r2SCAN gives cubic TaNbVMo (space group F-43m, No. 216) a sizes of spin moments (with spin-orbit coupling, V) of 1.46 μB. r2SCAN+rVV10 gives As2O3 (space group C2) an electron mass within layers of 1.0 m_e, an electron density of states mass of 1.4 m_e, an effective density of conduction states at 300 K of 4.3e+19 per cm³, a distance to the next conduction band of 0.72 eV, a hole mass of 1.3 m_e and a hole mass within layers of 1.0 m_e. r2SCAN+rVV10 gives monoclinic C12H8N2O7S (space group Cc, No. 9) a distance to the next valence band of 0.00 eV. r2SCAN gives trigonal Rb3AgPb2F9 (space group P-3m1, No. 164) a mean Bader charge (Rb) of 0.92 e, a mean Bader charge (Ag) of 1.05 e, a mean Bader charge (Pb) of 1.66 e and a mean Bader charge (F) of -0.79 e. r2SCAN predicts that tetragonal ordered YPt2Sn0.5Ge1.5 (space group P-4m2, No. 115) has an elastic constant (C11) of 151 GPa, an elastic constant (C12) of 91.4 GPa, an elastic constant (C13) of 142 GPa, an elastic constant (C33) of 190 GPa, an elastic constant (C44) of 40.9 GPa and an elastic constant (C66) of 3.0 GPa. r2SCAN gives SrCuSn (space group Imm2) a resistivity times mean free path along worst axis of 74.7 ×10⁻¹⁶ Ω m². r2SCAN+rVV10 shifted to the HSE06 gap predicts that CsCd2NpBr8 (space group P-3) has a refractive index at 589 nm (across c) of 1.85 and a refractive index at 589 nm (along c) of 1.91. r2SCAN predicts that Ti2Pd9Bi (space group P4/mmm) has a shear modulus of 62.1 GPa, a Young's modulus of 166 GPa, a Poisson ratio of 0.34, a density of 11.2 g/cm³, a hydrostatic bulk modulus of 170 GPa and a universal anisotropy index of 0.28. r2SCAN+rVV10 predicts that monoclinic silver nitrite (space group C2, No. 5) has an electron density of states mass of 5.9 m_e, an effective density of conduction states at 300 K of 3.6e+20 per cm³, a distance to the next conduction band of 3.58 eV, a hole mass of 1.5 m_e, a hole density of states mass of 1.6 m_e and an effective density of valence states at 300 K of 5.1e+19 per cm³. r2SCAN gives tetragonal Sr2MgPd4Ge3 (space group P-4m2, No. 115) an electrons per atom (filled shells, Pd 4d) of 9.4, a band centre from the Fermi level (filled shells, Pd 4d) of -3.43 eV, an electrons per atom (filled shells, Ge 4s) of 1.6, a band centre from the Fermi level (filled shells, Ge 4s) of -8.73 eV, an electrons per atom (filled shells, Ge 4p) of 3.2 and a band centre from the Fermi level (filled shells, Ge 4p) of -2.92 eV. r2SCAN+U+rVV10 predicts that monoclinic In3TiCl6 (space group P21/c, No. 14) has a mean Bader charge (In) of 0.80 e, a mean Bader charge (Ti) of 1.91 e and a mean Bader charge (Cl) of -0.72 e. r2SCAN predicts that monoclinic Ba3Pt4Zn7 (space group C2/m, No. 12) has a width of hyperbolic range of 0.00 eV and a mean interband ε2 from 800 to 2500 nm of 35.